Formula & System & Functional & Remark & Result \\
\hline
trivalent Si center back-bonded to two Si atoms and one O atom near the Si(001)/Al$_{2}$O$_{3}$ interface & 0.6 Å into the Si from interface 2, the lower (001) face of Si against Al2O3, total charge 0, reaction: Si• + NH3 → Si-NH2 + H & r²SCAN+rVV10 & one path at one site in one model; the bonds that change differ from those named; the released atom ends up bonded, not free; not checked against measurements & transition-state energy relative to the isolated neutral dangling bond and gas-phase NH$_{3}$ 0.30 eV; FS energy referenced to the separated reactants, neutral dangling bond and gas-phase NH$_{3}$ -0.71 eV \\
the transition state of the gas-phase ligand exchange HfHCl3 + SiH4 → HfH2Cl2 + SiH3Cl & singlet path & ωB97X-D3(BJ) & - & r_Hf–Cl (breaking bond) 2.57 angstrom; MBO of the breaking Hf–Cl bond 0.51; r_Si–H (breaking bond) 1.67 angstrom; MBO of the breaking Si–H bond 0.49; length of the forming Hf–H bond 1.95 angstrom; MBO(Hf···H) for the bond being formed 0.43 \\
zircon (ZrSiO$_{4}$) & migration of the Ta interstitial, path: the lowest for long-range travel along one line, charge +2 & r2SCAN & not checked against measurements & barrier height for migration 0.28 eV; ΔV$_{m}$ (> 0 if the migration barrier rises under compression) 0.7 Å3 \\
aluminum nitride (AlN) & Mg-Zn pair (Mg$_{\mathrm{Al}}$–Zn$_{\mathrm{Al}}$), most stable configuration of each charge state & r2SCAN & not checked against measurements & V$_{rel}$ (q = -1, E$_{F}$ = VBM) 8.1 Å3; relaxation volume for q = -1, E$_{F}$ at the CBM 1.4 Å3; biaxial strain coefficient of the formation energy ((001) plane, tensile strain positive) in charge state -1, Fermi energy at the valence-band maximum -327 meV/%; strain derivative of the defect formation energy for uniaxial stress along [100] (tensile strain positive), charge state -1, E$_{F}$ at the VBM, minimum over defect orientations -123 meV/%; strain coefficient of the formation energy (tension positive) for uniaxial loading along [100] with free lateral relaxation, most positive over orientations, charge -1, Fermi level at E$_{V}$ -114 meV/% \\